Computed values

[GGA-PBEsol] Ti₃O₄F(021) (space group #63): surface energy σ = 0.7 J/m2
[r²SCAN] Ni₃GaTe₂ (space group #160): electron-phonon resistivity at room temperature along the direction of highest conductivity = 14.81 μΩ-cm
[r²SCAN+rVV10] tin sesquiselenide (Sn₂Se₃) (space group #62), temperature: 300: c-axis lattice thermal conductivity at room temperature from the Boltzmann transport equation with r2SCAN = 0.48 W/(m·K)
[HSE] zinc tantalate (ZnTa₂O₆) (space group #60): phonon thermal conductivity along a at room temperature from the BTE with HSE06 force constants = 3.10 W/(m·K), lattice thermal conductivity along the b axis at room temperature from the Boltzmann transport equation with HSE06 = 2.36 W/(m·K), phonon thermal conductivity along c at room temperature from Boltzmann transport calculations with the HSE06 hybrid functional = 3.91 W/(m·K), mean free path above which phonons carry half of the heat at room temperature (Boltzmann transport, HSE06) = 19.8 nm, HSE06-BTE average κ_lat at room temperature with no isotope scattering = 3.16 W/(m·K), relative contribution of four-phonon processes to the scattering of heat-carrying modes at room temperature, from the Boltzmann transport equation with HSE06 = 10.4 %
[r²SCAN] LiCo₂Si(111) (space group #225), without spin polarization: surface energy σ = 2.3 J/m2
[r²SCAN] gallium antimonate (GaSbO₄) (space group #14), (111̄)-oriented surface: surface energy σ = 1.2 J/m2
[r²SCAN] LiPd₂Be₁₅ (space group #156): bulk modulus K = 129 GPa
[r²SCAN] SrCaSn₂O₆ (space group #146): magnetic moment per atom = 0.0 μB per atom
[r²SCAN] lutetium phosphate (LuPO₄) (space group #63): density ρ = 6.42 g cm⁻³, formation energy with respect to competing phases = 35 meV/atom, E_coh = 6.37 eV/atom [measured: LuPO4 (I41/amd): density 6.53 g/cm³]
[r²SCAN] AgAuSiSe₃ (space group #9): average volume per atom = 25 Å³ per atom
[r²SCAN+rVV10] ZrNi2Be3 (space group P6/mmm), (11-20) surface: surface energy σ = 2.7 J/m2
[AMSET (r²SCAN's bands fitted to HSE06's, without spin-orbit coupling)] rutile GeO2 (space group P42/mnm), temperature: 300, bands: hse06, carriers: electrons, doping: 19: AMSET-calculated electron mobility μ_e at room temperature = 371 cm2/V·s, AMSET-calculated n-type mobility at room temperature along the axis with the second-highest mobility = 343 cm2/V·s, relative contribution of polar optical phonons to electron scattering in the pure crystal at room temperature = 88 %, 1/τ_POP (electrons, pure crystal, 300 K) = 14.9 per ps, AMSET carrier mobility at an n-type doping level of 10¹⁹ cm⁻³ and T = 300 K = 191 cm2/V·s, AMSET n-type conductivity at room temperature for n = 10¹⁹ cm⁻³ = 307 S/cm
[HSE] KCaSiS₃ (space group #12): calculated VBM–CBM gap = 3.7 eV
[r²SCAN with independent particles and G0W0's gap, at long wavelengths] Hf8O15 (space group Imm2): IPA birefringence Δn(0) in the static limit = 0.115, independent-particle refractive index in the long-wavelength limit = 2.23
[r²SCAN+U] Zn₇NiO₈ (space group #160), temperature: 300 (remark: without scattering by spins): lattice thermal conductivity along the most conductive direction at room temperature (BTE, r2SCAN+U) = 3.60 W/(m·K), directionally averaged isotopically pure lattice thermal conductivity κ_lat at room temperature from the Boltzmann transport equation with r²SCAN+U = 3.66 W/(m·K), a-axis lattice thermal conductivity κ_lat at room temperature (r2SCAN+U, phonon BTE) = 3.60 W/(m·K), κ_lat,b (300 K, BTE, r²SCAN+U) = 3.60 W/(m·K), r²SCAN+U Boltzmann transport lattice thermal conductivity κ_lat along [001] at room temperature = 3.46 W/(m·K)
[r²SCAN] RuAl₃(116) (space group #139): surface energy σ = 1.3 J/m2
[r²SCAN+rVV10] YIn₂S₄ (space group #74): rigidity modulus = 11 GPa, Young's modulus E = 32 GPa
[r²SCAN] 6H-gallium phosphide: density ρ = 4.13 g cm⁻³, formation energy with respect to competing phases = -456 meV/atom, E_coh = 3.64 eV/atom [measured: GaP (F-43m): cohesive energy 163 kcal/mol; GaP (zincblende, F-43m): density 4.13 g/cm³ (300 K)]
[r²SCAN] LiSc₇B₈O₄(0001) (space group #164): surface energy σ = 0.9 J/m2
[r²SCAN] VCr (space group Fd-3m) (remark: the magnetic order is undecided): magnetic moment per atom = 0.0 μB per atom
[Boltzmann equation in PET-OMat, on a structure that the potential relaxed and DFT didn't] sodium ferrite (NaFeO₂) (space group #166), temperature: 300: mean lattice thermal conductivity κ_L at room temperature (BTE, machine learning potential) = 10.88 W/(m·K), lattice thermal conductivity along the most conductive direction at room temperature from the Boltzmann transport equation with a machine-learned potential = 13.21 W/(m·K), phonon thermal conductivity κ_ph in the direction where it is lowest, from the Boltzmann equation with an ML potential at room temperature = 6.20 W/(m·K), κ_L anisotropy (max/min) at room temperature from the phonon BTE with an ML potential = 2.13, average isotopically pure lattice thermal conductivity at room temperature (BTE, machine-learning potential) = 10.90 W/(m·K), average phonon broadening relative to mode frequency at room temperature from the BTE with a machine-learning force field = 2.42 %
[HSE] SrErAl₃SiO₃N₄ (space group #186) (remark: 4f levels left out): calculated direct band gap = 3.56 eV
[r²SCAN] BaIr₂As₂ (space group #139): calculated VBM–CBM gap = 0.0 eV
[r²SCAN+rVV10] ZnAlPSe (space group #160): ΔH_f = -0.8 eV/atom
[r²SCAN] LaBi₃Ge₃Se₉S₃ (space group #161): lattice thermal conductivity along the a axis at room temperature from the Boltzmann transport equation with r2SCAN = 0.39 W/(m·K), lattice thermal cond. κ_latt ∥ b (T = 300 K, r2SCAN, Boltzmann eq.) = 0.39 W/(m·K), c-axis lattice thermal conductivity at room temperature from the Boltzmann transport equation with r2SCAN = 0.40 W/(m·K), κ-weighted median phonon MFP (r2SCAN, BTE, 300 K) = 28.2 nm, r2SCAN-BTE orientationally averaged lattice thermal conductivity at room temperature in the isotopically pure limit = 0.40 W/(m·K), r2SCAN BTE 4ph share of heat-carrying phonon scattering at room temperature = 12.2 %
[Meep, on r²SCAN with the gap of HSE06] CaY₄ReIr₂AlH₂₄ (space group #160): WGP extinction ratio at 193 nm = 34.2 dB, transmission of the wire grid at 193 nm = 21 %
[r²SCAN+rVV10] AgAlTeSe (space group I212121), (110) surface: surface energy σ = 0.5 J/m2
[r²SCAN+U] Ni2CrVO6 (space group R3): calculated VBM–CBM gap = 1.5 eV
[r²SCAN] Ho2Al (space group Pnma): rigidity modulus = 33 GPa, Young's modulus E = 83 GPa
[r²SCAN+U] MnTiGeO₅ (space group #2): ΔH_f = -2.5 eV/atom
[r²SCAN] Sc₂InS₄ (space group #227): density ρ = 3.50 g cm⁻³, formation energy with respect to competing phases = 58 meV/atom, DOS at the Fermi level = 0.42 per eV per atom
[r²SCAN] CuRhSe4 (space group P21/c): density ρ = 7.09 g cm⁻³, formation energy with respect to competing phases = 5 meV/atom, E_coh = 3.58 eV/atom, DOS at the Fermi level = 0.31 per eV per atom